First-principles data

Compound; Symmetry; Case; Method; Remark; Result
BaCu2S4Si; I-42m, No. 121; -; TASK; -; reciprocal of the direction-averaged inverse hole effective mass 0.905 m_e
GaMoSb; I4mm, No. 107; -; SG4; -; electronic density of states near the Fermi level (within about 0.4 eV) 0.254 states/eV per atom
AlInO2; I4mm, No. 107; uniaxial strain ε = +1% along [110]; r2SCAN; -; "cell length a 3.650 angstrom; cell parameter along the c axis 9.065 angstrom; crystal density 4.779 g/cm3; nearest-neighbor distance averaged over all atoms 1.986 angstrom; min. Al–1NN distance 1.905 angstrom; maximum distance from Al to its first-shell neighbors 1.905 angstrom"
Zr2V3Ir; R-3m; -; mBEEF; -; average volume per atom 16 Å3/atom
SrMg2H6; P4/mmm; at 12 GPa; optB86b-vdW; without LO-TO splitting; highest phonon wavenumber at q = 0 (without LO–TO splitting) 2241 cm^-1
Cd3Mg2S4Se; Imm2, No. 44; (001)-plane biaxial strain: +1.5%; PBEsol; -; "ΔE vs. the undeformed cell 1.527 meV/atom; ⟨σ_∥⟩ (tension positive) 0.658 GPa"
Li2NaO9Ta3; P-3m1, No. 164; -; MACE-MPA-0+D3(BJ) (machine-learned potential); -; minimum optical phonon frequency ω_min at the Γ point (imaginary modes negative) -122.1 cm^-1
Zr2NiAl8; P4/mmm; -; MACE-MPA-0 (machine-learned potential); -; E_form -0.5 eV atom⁻¹
Sc2InN3; I4/mmm; -; evGW0@PBEsol; -; computed minimum direct band gap 1.742 eV
As2Sr3; P-3m1, No. 164; -; WC; -; CBM effective mass 0.42 m_e
Cd3Zn2SeTe4; I-4m2; -; LDA; -; "elastic stiffness constant C13 50.57 GPa; elastic stiffness constant C33 70.25 GPa; elastic stiffness constant C44 20.95 GPa; Hill-averaged Poisson ratio 0.369; aggregate compressional wave velocity V_P 3.622 km/s; polycrystalline shear wave velocity 1.651 km/s"
Ge4S5Se3; Pm, No. 6; -; LDA; -; computed VBM–CBM gap 0.0 eV
Al2Cu3Ir; Cmmm, No. 65; -; HSE06; -; minimum optical phonon frequency ω_min at the Γ point (imaginary modes negative) 116.4 cm^-1
As2Ga7P2Sb3; R3m, No. 160; -; PBEsol; without LO-TO splitting; highest phonon wavenumber at q = 0 (without LO–TO splitting) 348 cm^-1
C2Lu3; P-3m1, No. 164; -; PBEsol; -; average volume per atom 18 Å3/atom
Cu2V; Cmcm, No. 63; -; r2SCAN; -; E_form 0.2 eV atom⁻¹
Cd3MgS2SeTe; Cm, No. 8; -; HSE06; doubtful: it includes the strain energy of another functional's geometry; mixing energy relative to MgCd3S2Se2 and MgCd3S2Te2 in the Fmm2 structure 1.862 meV/atom
CuSn2GaO4; C2/m; -; HSE06; -; computed VBM–CBM gap 1.9 eV
Ge2MgSrZn2; P-3m1, No. 164; -; SCAN; -; electronic density of states near the Fermi level (within about 0.2 eV) 0.188 states/eV per atom
Cl4Li2Mg; Cmmm, No. 65; -; WC; -; "polycrystalline shear wave velocity 2.827 km/s; Debye temperature Θ_D from the average sound velocity 346.2 K"
PbBrI; R-3m; +2% biaxial strain in the (0001) plane; rVV10; -; minimum optical phonon frequency ω_min at the Γ point (imaginary modes negative) 19.36 cm^-1
Pd2Sc2Zn; C2/m, No. 12; -; PBEsol; -; average volume per atom 18 Å3/atom
Al6TaV; P4/mmm, No. 123; -; r2SCAN; doubtful: the average over energy may be far from the value at the Fermi level itself, and can even change the other way; electronic density of states near the Fermi level (within about 0.2 eV) 0.154 states/eV per atom
AlCu6Mg; Fm-3m, No. 225; in the Pt6MgAl lattice; WC; -; electronic density of states near the Fermi level (within about 0.2 eV) 0.341 states/eV per atom